Calculated properties

crystal  symmetry  theory  remark  result
ZrNb₂C₂  #166  r2SCAN+D3(BJ)+SOC  -  volume per atom 13.5 A^3/atom
RhPdCu6  P4/mmm  PET-OMat-S (machine-learned potential)  without LO-TO splitting  highest optical phonon frequency at Γ 236 cm^-1